Ca2Mg3Zn (P63/mmc)
functional: MACE-MPA-0 (machine-learned potential)
C44: 17.27 GPa
VRH Poisson's ratio: 0.260
isotropic aggregate VP: 4.942 km s⁻¹
speed of sound (shear waves, polycrystal): 2.813 km s⁻¹
Debye temperature from elastic constants: 313.9 K

Ru5GeSi4 (P4/mmm), (110)-oriented surface, 6.2 Å slab
functional: N12
work function φ: 4.58 eV

MgCd3S3Se (Cm), (010) surface, 8.3 Å film
functional: DFT-HSE06
surface formation energy: 0.41 J m⁻²

Sc2MoO6 (P42/mnm), (001) surface, 13.9 Å film
functional: DFT-PBEsol
surface formation energy: 1.34 J m⁻²

Y4SeS2 (R-3m), (10-11)-oriented surface, 10.0 Å slab
functional: DFT-PBEsol
work function φ: 3.46 eV

CoPd2 (I4/mmm), (001)-oriented surface, 11.1 Å slab
functional: DFT-r2SCAN
net magnetization: 0.91 μB/atom

Ag2IrF6 (P-31m), substitutional Pb on the Ag site (Pb(Ag)), 8.33% Pb-doped
functional: DFT-r2SCAN
remark: doubtful: the cells may differ in a second way, such as a distortion that only some of them made, so their differences needn't come from the stated change
D(E) averaged from about 0.4 eV below to about 0.4 eV above EF: 0.236 states/eV per atom
spin polarization P close to the Fermi level: -84.50 %

K2AgVS4 (Fddd), (010) surface, 9.6 Å film
functional: DFT-PBEsol
theoretical bandgap: 0.55 eV

La2TiIr3Si4 (C222), substitutional Zn on the Si site (Zn(Si)) (site 2 of 3), on 1 of 12 sublattice sites
functional: PET-OMAD-S (machine-learned potential)
ΔE_sub: 1.15 eV

HfTi2Cr2N5 (R3m), Zr substituting for Ti (site 1 of 2), 1 in 8
functional: DFT-HSE06
total spin moment ms of the cell: 21 μB
highest spin magnetic moment among all atomic sites: 2.521 μB

NaAlI4 (sodium tetraiodoaluminate) (I-4), (100)-oriented surface, 17.8 Å slab
functional: HISS+SOC
VBM depth below vacuum: 7.37 eV

Ba4PtO6 (R-3c), Nb substituting for Pt, 1 in 4
functional: optB88-vdW
remark: doubtful: it includes the strain energy of another functional's geometry
ΔE_sub: -6.06 eV